Compound  Space group  Case  Theory  Remark  Result
YScCTe  P63mc, #186  -  DFT-HSE06  -  density of states within about 0.2 eV of the Fermi level 0.109 states/eV per atom
ZrS  P4/nmm, #129  +1% biaxial strain in the (001) plane  LDA (VWN)  -  density of states within about 0.2 eV of the Fermi level 0.711 states/eV per atom
ZrNbF6  Fm-3m, #225  on the lattice of TiNbF6  mTASK  doubtful: a missing or small moment may come from starting with too little spin, or none  density of states within about 0.2 eV of the Fermi level 1.023 states/eV per atom
MgAuZn2Se4  I-42m, #121  +2.4% biaxial strain in the (001) plane, other dimensions held  DFT-HSE06  -  density of states within about 0.2 eV of the Fermi level 0.577 states/eV per atom; energy relative to the unstrained cell 9.709 meV/atom; mean in-plane stress, positive in tension 2.468 GPa
AgCuNiSnTe4  I-4, #82  -  EV93  -  density of states within about 0.2 eV of the Fermi level 0.716 states/eV per atom
CuAuSn  R-3m, #166  -  PBEsol+D3(BJ)  -  density of states within about 0.2 eV of the Fermi level 0.353 states/eV per atom
Hf4RhZn  P4/mmm, #123  +3% biaxial strain in the (001) plane  optB88-vdW  -  density of states within about 0.2 eV of the Fermi level 0.627 states/eV per atom
MoMgZn2  P4/mmm  -  WC  -  density of states within about 0.2 eV of the Fermi level 0.485 states/eV per atom; mean Fermi velocity 5.629 10⁵ m/s
AuGeTe4  C2/m, #12  -1.2% biaxial strain in the (010) plane  DFT-r2SCAN  -  density of states within about 0.2 eV of the Fermi level 0.502 states/eV per atom; energy relative to the unstrained cell 1.745 meV/atom; mean in-plane stress, positive in tension -0.882 GPa
Mg3Ca  P63/mmc, #194  on the lattice of Mg3Y  DFT-HSE06  -  density of states within about 0.2 eV of the Fermi level 0.487 states/eV per atom
As2O2Te  I4/mmm, #139  -  DFT-HSE06  -  density of states within about 0.2 eV of the Fermi level 0.101 states/eV per atom
2H-Au  -  -  TM  -  density of states within about 0.2 eV of the Fermi level 0.295 states/eV per atom